Calculated properties

- Sc₄Pd₂AgIn [C2/m, no. 12]: PBEsol theoretical band gap 0.00 eV
- YCoSn [Pnma, no. 62], (100) surface plane, film thickness 10.8 Å: LDA (remark: doubtful: it includes the strain energy of another functional's geometry) E_surf 1.61 J/m^2
- Ag₃Pd₂Sn [C2, no. 5]: PBEsol longitudinal wave speed c_L in a polycrystal 4.120 km/s, transverse elastic wave velocity in the polycrystal 1.844 km/s, Debye temperature from elastic constants 243.0 K
- BaLaMnNbO₆ [P1, no. 1], neutral missing O atom (site 1 of 6), supercell size: 30 atoms: v2-sregTM (remark: not the ground state; doubtful) total spin moment m_s of the cell 13 Bohr magnetons, maximum local spin moment 4.361 Bohr magnetons
- Pd2Ge [P31m], Ga substituting for Pd (11-fold site), 1 in 18: HSE06 near-Fermi-level density of states (DOS, window half-width ≈ 0.4 eV) 0.164 states/eV per atom
- AuCu [Pmma, no. 51], neutral missing Cu atom, Cu-rich case, periodic cell with 32 atoms: PET-MAD-S 1.6 (machine-learned potential) (remark: doubtful: it relaxed to a cell whose proportions differ from the given one's by over 8%) formation energy 0.59 eV
- MgScNi, (001)-cut slab, about 8 Å thick, orientation given in the ordered crystal's axes, with indium in place of the outermost magnesium: PBEsol+DMFT theoretical band gap 0.00 eV
- Mg₂Sc₆O [Fm3̄m, no. 225], Ni replacing Mg, on 1 of 8 sublattice sites: AM05+U near-Fermi-level density of states (DOS, window half-width ≈ 0.4 eV) 1.198 states/eV per atom